Zn at the Σ5 (210)/[001] symmetric tilt GB in body-centred cubic Mo, substituting on the most open Mo site, one solute atom per 0.89 nm² by r2SCAN (remark: this method missed its lab check) → segregation energy from a substitutional site in bulk Mo (negative if bound) -0.27 eV